polar orthorhombic hafnium dioxide [Pca2_1], O vacancy adjacent to an Y substitutional on Hf, charge +2, spin 1/2, on the O site with 3 Hf at a mean 2.10 Å, about C1 symmetry, nucleus: Hf with 7 O at 2.05 to 2.21 Å, 2.13 Å from the atom with the most spin by r2SCAN on HSE06 geometries (remark: the electron may be partly the host's own; the isotropic part lacks core polarization) => isotropic component of the ¹⁷⁷Hf hyperfine tensor -21.2 MHz, ¹⁷⁷Hf dipolar HFC A_dip (A∥ = A_iso + 2A_dip) 0.60 MHz